Crystal, Space group, System, Theory, Remark, Nominal tensile strain at the stress maximum [%]
cuprous iodide, No. 216, under [110] uniaxial tensile stress, RPBE, not checked against measurements; in r2SCAN an instability sets in before the peak, 15
pentamolybdenum trisilicide, No. 140, "structure type W₅Si₃, tensile axis ∥ [110], other σ_ij = 0", RPBE, not checked against measurements; in r2SCAN an instability sets in before the peak, 17.5